Computed values

| crystal | symmetry | case | functional | VBM depth below vacuum [eV] |
|---|---|---|---|---|
| RbScO₂ | I4̄2d | (110)-oriented surface, 8.4-Å-thick slab | HISS | 5.67 |